I substituting for Te in AgBiTe2 [R-3m] (1 in 14) was studied in r2SCAN+D3(BJ) (remark: doubtful), where its DOS within ~0.4 eV of E_F equals 0.231 states/eV per atom.